At the r2SCAN+rVV10 level, SrLa2SbN [P4/mmm] shows a volume of 26.3 Å³/atom.
According to DFT-r2SCAN, Ni3TiTe4 [P-43m] has a volume of 23.4 Å³/atom.
At the r2SCAN+rVV10 level, Rb2InAcCl6 [P21/c] shows a volume of 34.7 Å³/atom.
At the DFT-r2SCAN level, Cs6RuF12 [R-3] shows a volume of 28.5 Å³/atom.
At the DFT-r2SCAN level, Zr4TaFe5 [P4/mmm] shows a volume of 15.7 Å³/atom.
According to DFT-r2SCAN, Ba2AgZn3 [Fmmm] has a volume of 28.6 Å³/atom.
At the r2SCAN+U level, LiCoGaF6 [P42nm] shows a volume of 10.8 Å³/atom.
At the r2SCAN+rVV10 level, Sr2LaSe3 [C2/m] shows a volume of 29.3 Å³/atom.